* In13C2 [R-3m]: DFT (PBEsol) cell volume per atom 27.9 Å³ per atom